Computed values

Task: estimate the r²SCAN result for a cadmium-on-indium substitution (Cd$_{In}$) in U$_{2}$Pt$_{2}$In (P4/mbm) (with 25% cadmium) (remark: not the ground state).
Answer: D(E) averaged from about 0.4 eV below to about 0.4 eV above E$_{F}$ 1.230 states/eV per atom, spin polarisation in the vicinity of the Fermi level 50.68 %, total spin magnetic moment of the cell 20.23 μ_B and maximum atom-resolved spin moment 2.362 μ_B

Task: estimate the r²SCAN result for Sc11Ti2Cu13O26 (P1) (far pair).
Answer: computed largest energy gap near the Fermi level 1.509 eV and computed ε(lowest unoccupied) − ε(highest occupied) 0.652 eV

Task: estimate the rev-vdW-DF2 result for HfTiAuN (Cmcm).
Answer: D(E) averaged from about 0.2 eV below to about 0.2 eV above E$_{F}$ 0.330 states/eV per atom

Task: estimate the MACE-MPA-0 (machine-learned potential) result for the (10-10) surface of Mg3IrGa3Ge2 (P-62m) (5.9 Å film).
Answer: surface energy σ 0.71 J/m2

Q: What does HSE06 give for the (010) facet of Ba$_{2}$Cu$_{3}$O$_{5}$ (Immm) (5.9 Å thick layer)?
A: The computed bandgap energy is 0.00 eV.

Task: estimate the PBEsol+DMFT result for the (100) facet of Rb$_{2}$MnHgCl$_{6}$ (Fm$\bar{3}$m) (7.2 Å thick layer) (remark: not the ground state; doubtful: the run may have ended in a false, metastable or unconverged electronic or spin state).
Answer: highest long-lived on-site d-electron moment in the paramagnetic (PM) phase 3.330 μ_B and max. d-shell μ$_{inst}$ 3.528 μ_B

Q: What does r2SCAN+rVV10 give for Sc2LiGa2 (P4/mbm)?
A: The D(E) averaged from about 0.4 eV below to about 0.4 eV above E$_{F}$ is 0.676 states/eV per atom.

Q: What does PBEsol give for the (11$\bar{2}$0) facet of LaRhGe (P6$_{3}$/mmc) (8.5 Å thick layer)?
A: The D(E) averaged from about 0.2 eV below to about 0.2 eV above E$_{F}$ is 0.724 states/eV per atom.

Q: What does r²SCAN give for CuBSSe (I2$_{1}$2$_{1}$2$_{1}$) (remark: doubtful: two programs disagree under PBEsol)?
A: The average electron effective mass is 0.42 mₑ.

Q: What does PBEsol give for Mg$_{4}$ScRh$_{5}$ (P4/mmm)?
A: The ΔE$_{f}$ is -0.53 eV per atom.

Task: estimate the WC result for VPt$_{8}$ (I4/mmm).
Answer: D(E) averaged from about 0.2 eV below to about 0.2 eV above E$_{F}$ 1.030 states/eV per atom

Task: estimate the MACE-MPA-0 (machine-learned potential) result for NiPt$_{3}$Pd$_{8}$Tl$_{4}$ (I4/mmm).
Answer: transverse wave speed c$_{T}$ in a polycrystalline solid 1.662 km s⁻¹ and θ$_{D}$ from the mean sound velocity 216.3 K